[r2SCAN+rVV10] Nb2SiS10 [#18]: valence-band density-of-states effective mass = 5.0 m_0, valence-band effective DOS at room temperature = 2.8e+20 per cm³, energy offset ΔE to the next same-spin valence band = 0.03 eV